## SiC [#216], As on Si's site at the Si core of the Lomer edge dislocation, Burgers vector 1/2⟨110⟩, line along ⟨110⟩, glide plane (001), core structure: 5/7 ring, one defect per 12.3 Å of line
dielectric-dependent r2SCAN hybrid on r2SCAN geometries results
remark: the same calculation in r2SCAN missed its lab check in Si; the crystal between the cell's cores is strongly sheared
dislocation binding energy of the defect with charge +1, positive if attractive: 0.79 eV

## monoclinic HfO₂, Sc_{Hf}-Va_{O} complex, charge +2, spin 1/2, on the O site with 3 Hf at a mean 2.08 Å, about C1 symmetry, nucleus: O with 2 Hf at 2.04 to 2.16 Å and 1 Sc at 2.10 Å, 2.53 Å from the atom with the most spin
r2SCAN on HSE06 geometries results
remark: in a test radical the isotropic part was over 25% off the all-electron value
isotropic part of the ¹⁷O hyperfine tensor: -27.6 MHz
axial component of the ¹⁷O hyperfine tensor, (A∥ − A_iso)/2: -22.8 MHz